Simulation summary

We ran transition-state theory on rev-vdW-DF2//r2SCAN+rVV10 (no better than guessing on published processes) on the initial uptake of HfI4 with no inhibitor on pristine Cu(111) against AlN(0001) whose top-layer Al atoms carry NH2 (75%) or NH3 (25%) (precursor at 10 Pa) (remark: this method missed its lab check on sticking probabilities; first steps on ideal surfaces, not a film's selectivity; this approach missed its lab check on selectivity; uptake on Cu(111) may be too high) and found that its log10 of the relative uptake rate on Cu(111) versus AlN at 150 °C is 0.0, its log10 of the relative uptake rate on Cu(111) versus AlN at 250 °C is 0.0 and its log10 of the relative uptake rate on Cu(111) versus AlN at 350 °C is -0.8.